First-principles data

| formula | case | theory | remark | energy change on filling the oxygen vacancy from ½F2 (charge 0 before and +1 after, Fermi level at the conduction band edge, negative if favourable) [eV] | energy change on filling the oxygen vacancy from ½F2 (charge +2 before and +1 after, Fermi level at the conduction band edge, negative if favourable) [eV] |
|---|---|---|---|---|---|
| F on O's site in amorphous InGaZnO4 of low density (5.24 g/cm³) | mean over sites | HSE06 | a learned potential made the glass; not checked against measurements | -4.18 | -4.62 |